Computed values

Q: What does DFT-r2SCAN give for the Sr2GdO4 (101) surface (Pbam) (outermost layer O, subsurface O)?
A: The O magnetic moment (topmost sites, within atomic spheres) is 0.17 μ_B and the Gd magnetic moment (topmost sites, within atomic spheres) is 6.63 μ_B.

Task: estimate the DFT-r2SCAN result for the Ti3Ge (100) surface (I-4) (outermost layer Ti, subsurface Ge and Ti).
Answer: Ti magnetic moment (topmost sites, within atomic spheres) 0.97 μ_B

Q: What does r²SCAN+U give for the (101) facet of PbCrO(BO3) (Pnma) (outermost layer B, subsurface Pb)?
A: The Cr magnetic moment (topmost sites, within atomic spheres) is 2.41 μ_B.

Q: What does r²SCAN+rVV10 give for the C18H32MnN2O8P2 (111) surface (P-1) (outermost layer half a layer of H, subsurface H)?
A: The Mn magnetic moment (topmost sites, within atomic spheres) is 4.15 μ_B.

Q: What does r²SCAN+rVV10 give for the RbCeSe2 (10-11) surface (R-3m) (outermost layer half a layer of Rb, subsurface Se)?
A: The Ce magnetic moment (topmost sites, within atomic spheres) is 1.01 μ_B.

Q: What does r²SCAN+U give for the (010) surface of Sc2V4O9 (P2/c) (ending in 3 O over 4 O)?
A: The V magnetic moment (topmost sites, within atomic spheres) is 1.45 μ_B.

Task: estimate the DFT-r2SCAN result for the (100) surface of Mn2Co21B6 (Fm-3m) (ending in half a plane of Mn over B).
Answer: Mn magnetic moment (topmost sites, within atomic spheres) 3.87 μ_B and Co magnetic moment (topmost sites, within atomic spheres) 1.91 μ_B

Q: What does r²SCAN+U give for the (110) surface of CrNbO4 (C2/m) (ending in O over O and Cr)?
A: The Cr magnetic moment (topmost sites, within atomic spheres) is 2.38 μ_B.